Simulation summary

At the r2SCAN level, $\mathrm{O_{N}}$-$\mathrm{O_{N}}$ in w-AlN (defect charge of -2) (remark: leaves out electrons in basins with no nucleus) shows a net atomic charge from Bader analysis for one N atom 2.9 Å from the center of the defect of -2.42 e, an average Bader charge of 2 N atoms 3.3 Å from the defect center of -2.40 e, a net atomic charge from Bader analysis for one Al atom 3.3 Å from the center of the defect of 2.41 e, a net atomic charge from Bader analysis for one Al atom 3.4 Å from the center of the defect of 1.98 e, a net atomic charge from Bader analysis for one N atom 3.8 Å from the center of the defect of -2.38 e and a net atomic charge from Bader analysis for one N atom 4.1 Å from the center of the defect of -2.40 e.

At the r2SCAN level, $\mathrm{Ge_{Si}}$-$\mathrm{O_{N}}$ in β-Si$_{3}$N$_{4}$ (charge state +1, at the N site with 3 Si neighbors at 1.73 Å) shows a net atomic charge from Bader analysis for one N atom 2.2 Å from the center of the defect of -2.08 e, an average Bader charge of 2 N atoms 2.3 Å from the defect center of -2.07 e, an average Bader charge of 2 Si atoms 2.4 Å from the defect center of 3.12 e, a net atomic charge from Bader analysis for one N atom 2.8 Å from the center of the defect of -2.33 e, an average Bader charge of 2 N atoms 3.0 Å from the defect center of -2.33 e and a net atomic charge from Bader analysis for one Si atom 3.1 Å from the center of the defect of 3.12 e.

At the r2SCAN on r2SCAN+rVV10 geometries level, an N atom (bonded to N) of intact adsorbed N2 on clean Ir(111) surface (adsorbed at an areal density of 0.98/nm²) shows an atoms-in-molecules (AIM) charge on N in the ground state of 0.35 e, a Bader charge of N with the core hole (hole charge included) of -0.57 e and a Bader electrons gained by the adsorbate upon core-hole creation (overestimates the charge transfer) of 0.96.

According to r2SCAN on r2SCAN+rVV10 geometries, an N atom (bonded to 2 C and Ti, and to Si of the surface; one of 3 alike) of intact adsorbed Ti(NMe2)4 on bare CoSi2(111), ending in a Si-Co-Si trilayer (coverage 0.91 per nm²) has an atoms-in-molecules (AIM) charge on N in the ground state of -1.49 e, a Bader charge of N with the core hole (hole charge included) of -1.33 e and a Bader electrons gained by the adsorbate upon core-hole creation (overestimates the charge transfer) of 0.58.

According to r2SCAN, the $\mathrm{Mo_{Ga}}$ defect in wurtzite GaN (defect charge of +3) has an average Bader charge of 4 N atoms 1.9 Å from the defect center of -1.45 e, a net atomic charge from Bader analysis for one N atom 3.2 Å from the center of the defect of -1.61 e and an average Bader charge of 12 Ga atoms 3.3 Å from the defect center of 1.62 e.

According to r2SCAN on r2SCAN+rVV10 geometries, an N atom (bonded to N, and to 2 Mo of the surface) of intact adsorbed N2O on Mo(110) with one threefold-site O atom per two top-layer Mo atoms (2×1 periodicity) (adsorbed at an areal density of 0.89/nm²) (remark: at best metastable, as a reacted form is lower) has an atoms-in-molecules (AIM) charge on N in the ground state of -0.61 e, a Bader charge of N with the core hole (hole charge included) of -0.75 e and a Bader electrons gained by the adsorbate upon core-hole creation (overestimates the charge transfer) of 0.91.

At the r2SCAN on r2SCAN+rVV10 geometries level, an N atom (in F2N; bonded to 2 F, and to C of the surface) of reacted NF3 (split into CH3F2N (with CH3 from the slab, with no bond to the surface) and F (on Si)) on α-cristobalite SiO2(101) with 4.9 Si-CH3 per nm² (coverage 0.61 per nm²) (remark: other products may be lower) shows an atoms-in-molecules (AIM) charge on N in the ground state of 0.18 e.

At the r2SCAN on r2SCAN+rVV10 geometries level, an N atom (bonded to 2 C and Ti, and to Mg of the surface; N-C 1.46 Å, N-Ti 1.96 Å, N-surface Mg 2.36 Å) of intact adsorbed Ti(NMe2)4 on clean (100)-oriented MgO surface (adsorbed at an areal density of 0.71/nm²) shows an atoms-in-molecules (AIM) charge on N in the ground state of -1.27 e, a Bader charge of N with the core hole (hole charge included) of -1.20 e and a Bader electrons gained by the adsorbate upon core-hole creation (overestimates the charge transfer) of 0.15.

According to r2SCAN, $\mathrm{C_{B}}$-$\mathrm{H_{i}}$ in c-BN (charge 0, atom: N with 1 H at 1.27 Å and 3 B at 1.47 Å, 1.3 Å from the defect) has a QTAIM atomic charge of N in the ground state of -2.14 e and a Bader charge difference Δq of N (defective minus pristine crystal) of 0.05 e.

At the r2SCAN on r2SCAN+rVV10 geometries level, an N atom (in C8H25HfN4; bonded to H, 2 C and Hf) of reacted Hf(NMe2)4 (turned into C8H25HfN4 (with H from the slab, on O and Ti)) on hydroxylated anatase TiO2(001), with 4.7 terminal OH per nm² (coverage 0.78 per nm²) (remark: the real surface's full reconstruction is left out; other products may be lower) shows an atoms-in-molecules (AIM) charge on N in the ground state of -1.19 e, a Bader charge of N with the core hole (hole charge included) of -1.20 e and a Bader electrons gained by the adsorbate upon core-hole creation (overestimates the charge transfer) of 0.12.

According to r2SCAN on r2SCAN+rVV10 geometries, an N atom (bonded to 2 C and Si; accepting an H bond from O) of intact adsorbed SiH(NMe2)3 on amorphous InGaZnO$_{4}$ surface with OH at an areal density of 6.9 nm⁻² (adsorbed at an areal density of 0.86/nm²) (remark: one small patch, and a learned potential made the glass; the surface is metastable, as it has a lower form; at best metastable, as a reacted form is lower) has an atoms-in-molecules (AIM) charge on N in the ground state of -1.50 e, a Bader charge of N with the core hole (hole charge included) of -1.32 e and a Bader electrons gained by the adsorbate upon core-hole creation (overestimates the charge transfer) of 0.14.

At the r2SCAN on r2SCAN+rVV10 geometries level, an N atom (in N2, which has no bond to the surface; bonded to N; one of 2 alike) of reacted N2O (split into N2 (with no bond to the surface) and O (on Si)) on Si(100)-(2×1) with the dangling bond of every dimer atom saturated by one F (adsorbed at an areal density of 0.85/nm²) (remark: other products may be lower; less sure, as electrons probably drifted into a level that the hole pulls down) shows a Bader charge of N with the core hole (hole charge included) of -0.44 e and a Bader electrons gained by the adsorbate upon core-hole creation (overestimates the charge transfer) of 0.25.

At the r2SCAN level, the $\mathrm{F_{O}}$ defect in N2 O1 Si2 (space group No. 36) (defect charge of -1) shows a net atomic charge from Bader analysis for one N atom 3.1 Å from the center of the defect of -2.27 e, a net atomic charge from Bader analysis for one Si atom 3.2 Å from the center of the defect of 3.12 e, a net atomic charge from Bader analysis for one N atom 3.3 Å from the center of the defect of -2.30 e, a net atomic charge from Bader analysis for one O atom 3.4 Å from the center of the defect of -1.63 e, an average Bader charge of 2 N atoms 3.4 Å from the defect center of -2.31 e and a net atomic charge from Bader analysis for one Si atom 3.5 Å from the center of the defect of 3.12 e.

At the r2SCAN on r2SCAN+rVV10 geometries level, a surface N atom (bonded to 5 Ti, and to In of the adsorbate; level with the adsorbate-free surface's top heavy atom) beside intact adsorbed InMe3 on clean (100)-oriented TiN surface (adsorbed at an areal density of 0.86/nm²) shows an atoms-in-molecules (AIM) charge on N in the ground state of -1.80 e and a Bader charge of N with the core hole (hole charge included) of -1.50 e.

According to r2SCAN on r2SCAN+rVV10 geometries, an N atom (bonded to 2 C, and to Al of the surface) of intact adsorbed pyridine on bare α-Al2O3(0001) (coverage 0.73 per nm²) (remark: less sure, as electrons probably drifted into a level that the hole pulls down) has a Bader charge of N with the core hole (hole charge included) of -1.27 e and a Bader electrons gained by the adsorbate upon core-hole creation (overestimates the charge transfer) of 0.10.

At the r2SCAN level, an N atom (bonded to 5 Ti at 2.06 to 2.15 Å and 1 Y at 2.87 Å; bonded to the added Y; in the electrode's outer plane) at Y on Hf's site (2.8 Å into the monoclinic HfO2(010) from the electrode's outer plane) in a stack of monoclinic HfO2(010) between TiN(001) electrodes (remark: one small model of the interface; the stack has a lower, rebuilt form) shows a nitrogen net charge from Bader partitioning of the ground-state density of -1.75 e.